{"formula": "tetragonal Bi4SnIn4", "sg": "I4/m, No. 87", "xc": "r²SCAN+rVV10", "theoretical density [g/cc]": 9.09, "ΔE vs. competing phases [meV per atom]": 131, "cohesive energy per atom [eV per atom]": 2.60, "density of states at the Fermi energy [per eV per atom]": 0.56}
{"formula": "orthorhombic Re3RuNi2O11F", "sg": "Amm2, No. 38", "xc": "PBE0", "theoretical density [g/cc]": 8.33, "ΔE vs. competing phases [meV per atom]": 75}
{"formula": "cubic BiTlCs2Te3", "sg": "P213, No. 198", "xc": "r²SCAN+rVV10", "theoretical density [g/cc]": 5.89, "cohesive energy per atom [eV per atom]": 2.77}
{"formula": "Na7CuMo4O16", "sg": "P2/m", "xc": "r2SCAN", "theoretical density [g/cc]": 3.95, "ΔE vs. competing phases [meV per atom]": 23, "cohesive energy per atom [eV per atom]": 4.95}
{"formula": "orthorhombic ScOI (scandium oxyiodide)", "sg": "Pmmn, No. 59", "xc": "rev-vdW-DF2", "theoretical density [g/cc]": 4.52, "ΔE vs. competing phases [meV per atom]": 21}
{"formula": "monoclinic InCd3CaLiO6", "sg": "C2, No. 5", "xc": "r2SCAN", "theoretical density [g/cc]": 6.60, "ΔE vs. competing phases [meV per atom]": 22, "cohesive energy per atom [eV per atom]": 3.98}
{"formula": "monoclinic SrCaO4", "sg": "C2/m, No. 12", "xc": "r2SCAN", "theoretical density [g/cc]": 3.91, "ΔE vs. competing phases [meV per atom]": 43, "cohesive energy per atom [eV per atom]": 4.63}
{"formula": "rhombohedral Sc5C2N2", "sg": "R-3m, No. 166", "case": "treated as non-magnetic", "xc": "r²SCAN+rVV10", "theoretical density [g/cc]": 3.64, "cohesive energy per atom [eV per atom]": 6.44, "density of states at the Fermi energy [per eV per atom]": 0.166}